DFT results

* interstitial H near the interface of SiO2 on Si0.75Ge0.25(110) strained to Si, 5.2 Å into the amorphous SiO2 from interface 2, bonded to 1 O at charge +1, bonded to 1 Si at charge -1: HISS (remark: one site in one model; shallow levels aren't counted; its depth differs with its charge) equilibrium defect charge state across the full band gap of Si0.75Ge0.25 1 e
* Si dangling bond (backed by two Ge and one O) with As in place of the Si near the interface of HfO2/SiO2 on Si0.75Ge0.25(001) strained to Si, depth 0.4 Å in Si0.75Ge0.25, interface 4 = lower (001) Si0.75Ge0.25 face meeting SiO2: r2SCAN meta-GGA (remark: one site in one model; shallow levels aren't counted) equilibrium defect charge state across the full band gap of Si0.75Ge0.25 0.00 e